[rev-vdW-DF2] clean Ni(111), ordered monolayer of the phosphonic acid C12H27O3P (R-PO(OH)2 → RPO3* + H2, R = dodecyl), Γ = 3.21 molecules nm⁻², 1/cell (remark: not checked against measurements; uncertain by about 0.2 μB): adsorbate-induced shift in the spin moment of the FM slab = 0.4 μB per molecule